With rev-vdW-DF2, we obtain for HfTe2 (hafnium ditelluride) [P63mc, #186] (remark: without LO-TO splitting) a top optical phonon of 181 cm-1. Calculations on NiTeO [P4/nmm] with OFR2 yield a volume of 17.7 Å³/atom. Calculations on SnSi5 [Imm2, #44] (-4.5% uniaxial strain parallel to [001]) with GFN1-xTB (tight binding) yield a volume of 23.0 Å³/atom. Calculations on BaCuNiGa [R3m, #160] with GAM yield an energy of formation of -0.01 eV/atom.